First-principles data

* C_Si defect near the SiO2/4H-SiC(11-20) interface after nitridation of the SiO2, 6.8 Å into the 4H-SiC from interface 1, at a site bonded to 4 C: HSE (remark: one site in one model) net spin moment (charge state 0) 0.00 μB, length of the C atom's shortest bond, to C (charge state 0) 1.649 Å, intrinsic atomic orbital (IAO) charge of the C atom (charge state 0) 0.10 e